LaNbSi3 (lanthanum niobium silicide) [P63/mmc, hexagonal] / PET-OMAD-S (machine-learned potential) / frequency of the lowest Γ-point optical mode (negative values denote imaginary frequencies): 82.34 cm-1
Ta3TiW2C3 (tantalum titanium tungsten carbide) [P3m1, trigonal] / DFT-PBEsol / frequency of the lowest Γ-point optical mode (negative values denote imaginary frequencies): 21.98 cm-1
AgZnPO4 (silver zinc phosphate) [I-4, tetragonal], (001)-plane biaxial strain: +0.8% / DFT (r2SCAN) / frequency of the lowest Γ-point optical mode (negative values denote imaginary frequencies): 75.30 cm-1 / average electronic part of the relative permittivity: 2.904 / directionally averaged long-wavelength refractive index: 1.704 / birefringence (n_e − n_o): -0.017
GaAlAu4Mg2Ca2 [C222, orthorhombic], (010)-plane biaxial strain: -1.5% / PET-OMat-S (machine-learned potential) / frequency of the lowest Γ-point optical mode (negative values denote imaginary frequencies): 32.39 cm-1
NbZrSiC [P-6m2, hexagonal] / PET-MAD-S 1.6 (machine-learned potential) / frequency of the lowest Γ-point optical mode (negative values denote imaginary frequencies): 100.3 cm-1
intermetallic V2Pd [P4/nmm, tetragonal], pressure: 4 GPa / DFT-PBEsol / frequency of the lowest Γ-point optical mode (negative values denote imaginary frequencies): 93.10 cm-1
La3BiS3 (lanthanum bismuth sulfide) [C2/m, monoclinic] / DFT-PBEsol / frequency of the lowest Γ-point optical mode (negative values denote imaginary frequencies): 28.30 cm-1
Zn5S3SeTe [R3m, rhombohedral], (10-10)-plane biaxial strain: +1.5% / DFT (r2SCAN) / frequency of the lowest Γ-point optical mode (negative values denote imaginary frequencies): 37.18 cm-1
HgCd3Te4 [Amm2] / DFT-PBEsol / frequency of the lowest Γ-point optical mode (negative values denote imaginary frequencies): 21.11 cm-1
alpha-VBiPbO5, pressure: 10 GPa / DFT (r2SCAN) / frequency of the lowest Γ-point optical mode (negative values denote imaginary frequencies): 53.64 cm-1 / average electronic part of the relative permittivity: 5.616 / directionally averaged long-wavelength refractive index: 2.370
BiSb3Se2Te4 [R3m, rhombohedral] / rVV10 / frequency of the lowest Γ-point optical mode (negative values denote imaginary frequencies): 18.17 cm-1
intermetallic Y3Ir2Cu [P4/mmm, tetragonal] / MACE-MPA-0 (machine-learned potential) / frequency of the lowest Γ-point optical mode (negative values denote imaginary frequencies): 60.05 cm-1
ZnInF6 (zinc indium fluoride) [R-3, rhombohedral], applied [0001]–[1-100] shear of +5.4% / DFT-PBEsol / frequency of the lowest Γ-point optical mode (negative values denote imaginary frequencies): 88.05 cm-1
intermetallic Cr3Al [Fm-3m, cubic] / DFT (r2SCAN) (remark: doubtful) / frequency of the lowest Γ-point optical mode (negative values denote imaginary frequencies): 216.8 cm-1
ReCrB2 [Amm2] / PET-OMat-S (machine-learned potential) / frequency of the lowest Γ-point optical mode (negative values denote imaginary frequencies): 201.7 cm-1
AsSeCl [P3m1, trigonal] / DFT (LDA) / frequency of the lowest Γ-point optical mode (negative values denote imaginary frequencies): 119.6 cm-1